Formula	Symmetry	System	Functional	Result	observed
ordered Zr$_{0.5}$Ti$_{1.5}$Pd	Amm2	-	r2SCAN	volumetric mass density 7.287 g/cc; avg. NN distance r$_{NN}$ 2.751 Å; lattice parameter a 4.463 Å; unit-cell edge length b 4.467 Å; unit-cell edge length c 10.23 Å; mean bond length at the Zr site for 14-fold coordination 3.011 Å	-
Zr$_6$Al$_2$GaC$_3$	C2/m	-	r2SCAN	volumetric mass density 5.699 g/cc; avg. NN distance r$_{NN}$ 2.476 Å; lattice parameter a 5.753 Å; unit-cell edge length b 9.962 Å; unit-cell edge length c 7.441 Å; cell angle beta (conventional cell) 104.9 °	-
Ge2CN4	Aea2	-	r2SCAN	volumetric mass density 3.440 g/cc; avg. NN distance r$_{NN}$ 1.554 Å; lattice parameter a 5.662 Å; unit-cell edge length b 14.28 Å; unit-cell edge length c 5.094 Å; Ge-site bond length averaged over the 4 nearest neighbours 1.824 Å	-
vacancy-ordered double perovskite Rb$_2$SnBr$_6$	-	(001) biaxial strain, ε = +1.5%	r2SCAN	volumetric mass density 4.052 g/cc; avg. NN distance r$_{NN}$ 2.885 Å; shortest center-to-vertex distance in the Br coordination polyhedron 2.615 Å; longest Br bond length in the first coordination shell 2.629 Å; strain component in the direction normal to (001) -1.574 %	-
ScP2	P6/mmm	-	PBEsol	volumetric mass density 3.666 g/cc; avg. NN distance r$_{NN}$ 2.517 Å; lattice parameter a 4.034 Å; unit-cell edge length c 3.436 Å; P-site bond length averaged over the 3 nearest neighbours 2.329 Å	-
BeCd$_4$SSe$_4$	Imm2	-	r2SCAN	volumetric mass density 5.255 g/cc; avg. NN distance r$_{NN}$ 2.521 Å; lattice parameter a 4.086 Å; unit-cell edge length b 4.124 Å; unit-cell edge length c 30.25 Å; Be-site bond length averaged over the 4 nearest neighbours 2.304 Å	-
CuAu-ordered CuGaSe$_2$	-	-	r2SCAN	volumetric mass density 5.542 g/cc; avg. NN distance r$_{NN}$ 2.408 Å; lattice parameter a 3.932 Å; unit-cell edge length c 5.644 Å; Ga-site bond length averaged over the 4 nearest neighbours 2.444 Å	CuGaSe2 (chalcopyrite, I-42d): density = 5.56 g/cm³
ordered In$_{0.25}$Al$_{0.75}$P$_{0.75}$As$_{0.25}$	Pm	-	HSE06	volumetric mass density 3.386 g/cc; avg. NN distance r$_{NN}$ 2.398 Å; lattice parameter a 6.513 Å; unit-cell edge length b 3.972 Å; unit-cell edge length c 6.892 Å; cell angle beta (conventional cell) 90.05 °	-
H$_5$NBr$_2$	Imm2	-	HSE06+D3	volumetric mass density 2.297 g/cc; avg. NN distance r$_{NN}$ 1.273 Å; lattice parameter a 5.837 Å; unit-cell edge length b 6.131 Å; unit-cell edge length c 7.227 Å; average distance from the Br site to its first coordination shell 1.772 Å	-
Cr$_2$MoRh$_6$Pt$_3$	C2/m	-	r2SCAN	volumetric mass density 13.74 g/cc; avg. NN distance r$_{NN}$ 2.691 Å; lattice parameter a 9.366 Å; unit-cell edge length b 5.442 Å; unit-cell edge length c 6.650 Å; cell angle beta (conventional cell) 90.49 °	-
Y4O4I3Br	Cm	-	r²SCAN+D3(BJ)	volumetric mass density 5.297 g/cc; avg. NN distance r$_{NN}$ 2.525 Å; lattice parameter a 21.27 Å; unit-cell edge length b 3.885 Å; unit-cell edge length c 6.716 Å; cell angle beta (conventional cell) 95.91 °	-
ordered In$_{0.25}$Ga$_{0.5}$Al$_{0.25}$P	I$\bar{4}$	-	r2SCAN	volumetric mass density 3.897 g/cc; avg. NN distance r$_{NN}$ 2.387 Å; lattice parameter a 5.575 Å; unit-cell edge length c 11.11 Å; mean bond length at the In site for 4-fold coordination 2.533 Å; mean bond length at the Ga site for 4-fold coordination 2.370 Å	-